DFT results

With LDA, we obtain for Al4Te4BrClI2 (space group P1) (remark: doubtful: it includes the strain energy of another functional's geometry) an E_form of -0.8 eV atom⁻¹.

Calculations on tetragonal TiPt3 (space group #139) with RPA@r2SCAN yield an E_form of -0.8 eV atom⁻¹.

With r2SCAN, we obtain for orthorhombic GaAl3P3As (space group #25) an E_form of -0.7 eV atom⁻¹.

With LDA, we obtain for rhombohedral CaZnSe2 (space group #166) an E_form of -1.2 eV atom⁻¹.

With HSE06, we obtain for triclinic LaPtO4 (space group #2) (remark: doubtful: the run may have ended in a false, metastable or unconverged electronic or spin state) an E_form of -1.5 eV atom⁻¹.

Calculations on monoclinic TaNb2N (space group #12) with PBEsol yield an E_form of -0.7 eV atom⁻¹.

With PBEsol, we obtain for trigonal Zr4In2BO (space group #164) an E_form of -1.0 eV atom⁻¹.

Calculations on monoclinic Ge2PtSe3S3 (space group #8) with r2SCAN+rVV10 yield an E_form of -0.4 eV atom⁻¹.